When a neutral vacant hafnium site (VHf) (6-fold site) in a sheet of Hf3S5Te (27-atom cell, from the pure elements) is calculated with RPBE (remark: doubtful: it includes the strain energy of another functional's geometry), the defect formation energy is 5.8 eV.
When the (110) surface of BN (F-43m) (6.4 Å film) is calculated with DFT (PBEsol), the E_vac − E_VBM is 6.6 eV.
When a substitutional gold impurity at the nickel site (AuNi) in Ni2CoRuSi8 (No. 123) (1 in 4) is calculated with DFT (r2SCAN) (remark: doubtful: it includes the strain energy of another functional's geometry), the substitutional energy is 1.9 eV.
When a neutral nickel-on-silicon antisite (NiSi) (next to 1 Co and 3 Ni) in NiCoSi4 (No. 2) (36-atom cell) is calculated with DFT (r2SCAN), the N(E) within ~0.4 eV of E_F is 0.294 states/eV per atom.